When YbPdAuSi2 (I-4m2, #119) is calculated with r2SCAN, the Yb 5d partial density of states at the Fermi level per eV per Yb atom is 0.41, the Yb 4f partial density of states at the Fermi level per eV per Yb atom is 1.27, the Pd 4d partial density of states at the Fermi level per eV per Pd atom is 0.27, the Au 5d partial density of states at the Fermi level per eV per Au atom is 0.13 and the Si 3p partial density of states at the Fermi level per eV per Si atom is 0.33.
We ran r2SCAN on Sc2Al (I4/mmm, #139) and found that its Sc 3d partial density of states at the Fermi level per eV per Sc atom is 1.17 and its Al 3p partial density of states at the Fermi level per eV per Al atom is 0.25.
We ran r2SCAN on PdCu6Zn (P-6m2, #187) and found that its Pd 4d partial density of states at the Fermi level per eV per Pd atom is 0.28, its Cu 3d partial density of states at the Fermi level per eV per Cu atom is 0.10 and its Zn 3d partial density of states at the Fermi level per eV per Zn atom is 0.008.
We ran r2SCAN+rVV10 on BaUTe4 (C2/m, #12) and found that its Ba 5d partial density of states at the Fermi level per eV per Ba atom is 0.040, its U 6d partial density of states at the Fermi level per eV per U atom is 0.065, its U 5f partial density of states at the Fermi level per eV per U atom is 1.88, its Te 5s partial density of states at the Fermi level per eV per Te atom is 0.008 and its Te 5p partial density of states at the Fermi level per eV per Te atom is 0.15.
When Nb2MnNi9 (P4/mmm) is calculated with r2SCAN, the Nb 4d partial density of states at the Fermi level per eV per Nb atom is 0.58, the Mn 3d partial density of states at the Fermi level per eV per Mn atom is 0.031 and the Ni 3d partial density of states at the Fermi level per eV per Ni atom is 0.15.
We ran r2SCAN+U on Fe(PO4)F (C2/c, #15) and found that its Fe 3d partial density of states at the Fermi level per eV per Fe atom is 0.12, its P 3p partial density of states at the Fermi level per eV per P atom is 0.003, its O 2p partial density of states at the Fermi level per eV per O atom is 0.39 and its F 2p partial density of states at the Fermi level per eV per F atom is 0.082.
We ran r2SCAN on Co12Ni17 (I-43m) and found that its Co 3d partial density of states at the Fermi level per eV per Co atom is 0.54 and its Ni 3d partial density of states at the Fermi level per eV per Ni atom is 0.82.
When DyNi4P2 (P4_2/mnm, #136) is calculated with r2SCAN, the Dy 5d partial density of states at the Fermi level per eV per Dy atom is 0.52, the Ni 3d partial density of states at the Fermi level per eV per Ni atom is 0.86 and the P 3p partial density of states at the Fermi level per eV per P atom is 0.39.
When TiNiGa (P-6m2, #187) is calculated with r2SCAN, the Ti 3d partial density of states at the Fermi level per eV per Ti atom is 0.77, the Ni 3d partial density of states at the Fermi level per eV per Ni atom is 0.37, the Ga 4s partial density of states at the Fermi level per eV per Ga atom is 0.014 and the Ga 4p partial density of states at the Fermi level per eV per Ga atom is 0.19.
We ran r2SCAN on CaHf2Ir3 (P4/mmm, #123) and found that its Ca 3d partial density of states at the Fermi level per eV per Ca atom is 0.22, its Hf 5d partial density of states at the Fermi level per eV per Hf atom is 0.30 and its Ir 5d partial density of states at the Fermi level per eV per Ir atom is 0.40.
We ran r2SCAN on ZrNi4Sn (F-43m, #216) and found that its Zr 4d partial density of states at the Fermi level per eV per Zr atom is 0.62, its Ni 3d partial density of states at the Fermi level per eV per Ni atom is 0.75, its Sn 5s partial density of states at the Fermi level per eV per Sn atom is 0.032 and its Sn 5p partial density of states at the Fermi level per eV per Sn atom is 0.69.
When Pt3Zn10 (Cm, #8) is calculated with r2SCAN, the Pt 5d partial density of states at the Fermi level per eV per Pt atom is 0.19 and the Zn 3d partial density of states at the Fermi level per eV per Zn atom is 0.005.
We ran r2SCAN on Y2TiPd3Ga4 (P-4m2) and found that its Y 4d partial density of states at the Fermi level per eV per Y atom is 0.62, its Ti 3d partial density of states at the Fermi level per eV per Ti atom is 1.52, its Pd 4d partial density of states at the Fermi level per eV per Pd atom is 0.29, its Ga 4s partial density of states at the Fermi level per eV per Ga atom is 0.052 and its Ga 4p partial density of states at the Fermi level per eV per Ga atom is 0.50.
When Ca2Pd2P (C2/c, #15) is calculated with r2SCAN, the Ca 3d partial density of states at the Fermi level per eV per Ca atom is 0.17, the Pd 4d partial density of states at the Fermi level per eV per Pd atom is 0.15 and the P 3p partial density of states at the Fermi level per eV per P atom is 0.34.
We ran r2SCAN on PtCu9Au2 (P4/mmm) and found that its Pt 5d partial density of states at the Fermi level per eV per Pt atom is 0.19, its Cu 3d partial density of states at the Fermi level per eV per Cu atom is 0.077 and its Au 5d partial density of states at the Fermi level per eV per Au atom is 0.052.
When TiMn6Sn6 (P6/mmm) is calculated with r2SCAN, the Ti 3d partial density of states at the Fermi level per eV per Ti atom is 1.29, the Mn 3d partial density of states at the Fermi level per eV per Mn atom is 1.20, the Sn 5s partial density of states at the Fermi level per eV per Sn atom is 0.043 and the Sn 5p partial density of states at the Fermi level per eV per Sn atom is 0.27.
When Y3SbS (Pnma) is calculated with r2SCAN+rVV10, the Y 4d partial density of states at the Fermi level per eV per Y atom is 0.55, the Sb 5s partial density of states at the Fermi level per eV per Sb atom is 0.014, the Sb 5p partial density of states at the Fermi level per eV per Sb atom is 0.049 and the S 3p partial density of states at the Fermi level per eV per S atom is 0.051.
We ran r2SCAN+U on Sr3LaMn4O12 (P-42m) and found that its Sr 4d partial density of states at the Fermi level per eV per Sr atom is 0.002, its La 5d partial density of states at the Fermi level per eV per La atom is 0.003, its La 4f partial density of states at the Fermi level per eV per La atom is 0.001, its Mn 3d partial density of states at the Fermi level per eV per Mn atom is 0.30 and its O 2p partial density of states at the Fermi level per eV per O atom is 0.053.
When Sn3AsTeSe (P2_1/m, #11) is calculated with r2SCAN+rVV10, the Sn 5s partial density of states at the Fermi level per eV per Sn atom is 0.17, the Sn 5p partial density of states at the Fermi level per eV per Sn atom is 0.13, the As 4s partial density of states at the Fermi level per eV per As atom is 0.030, the As 4p partial density of states at the Fermi level per eV per As atom is 0.45, the Te 5s partial density of states at the Fermi level per eV per Te atom is 0.018 and the Te 5p partial density of states at the Fermi level per eV per Te atom is 0.45.
When MgHfB4 (P6/mmm, #191) is calculated with r2SCAN, the Hf 5d partial density of states at the Fermi level per eV per Hf atom is 0.27 and the B 2p partial density of states at the Fermi level per eV per B atom is 0.082.
We ran r2SCAN on VMoNiIr (Pmmm, #47) and found that its V 3d partial density of states at the Fermi level per eV per V atom is 0.72, its Mo 4d partial density of states at the Fermi level per eV per Mo atom is 0.67, its Ni 3d partial density of states at the Fermi level per eV per Ni atom is 0.40 and its Ir 5d partial density of states at the Fermi level per eV per Ir atom is 0.32.
We ran r2SCAN on Sr3Ni6Si2P4 (Immm, #71) and found that its Sr 4d partial density of states at the Fermi level per eV per Sr atom is 0.39, its Ni 3d partial density of states at the Fermi level per eV per Ni atom is 0.63, its Si 3p partial density of states at the Fermi level per eV per Si atom is 0.34 and its P 3p partial density of states at the Fermi level per eV per P atom is 0.48.
We ran r2SCAN on Sr3Zn3In2 (Cmcm) and found that its Sr 4d partial density of states at the Fermi level per eV per Sr atom is 0.63, its Zn 3d partial density of states at the Fermi level per eV per Zn atom is 0.007, its In 5s partial density of states at the Fermi level per eV per In atom is 0.033 and its In 5p partial density of states at the Fermi level per eV per In atom is 0.71.
We ran r2SCAN on Sc2WRu5Si2 (P4/mbm, #127) and found that its Sc 3d partial density of states at the Fermi level per eV per Sc atom is 0.034, its W 5d partial density of states at the Fermi level per eV per W atom is 0.19, its Ru 4d partial density of states at the Fermi level per eV per Ru atom is 0.092 and its Si 3p partial density of states at the Fermi level per eV per Si atom is 0.017.